Computed values

Crystal, Symmetry, Case, Theory, Remark, Maximum local magnetic moment at a rigid opening of 2.2 Å [Bohr magnetons], Largest site magnetic moment with the two halves moved rigidly far apart [Bohr magnetons]
Mo, Im-3m, "cleavage through a sheet of Ru on Mo sites in the (100) plane, 2.52 Ru per nm² or 1 per 4 primitive cells of the plane, neutral cell, cut between atomic planes 1.58 Å apart", r²SCAN, r2SCAN probably overstates the clean faces' magnetism, 0.68, 0.70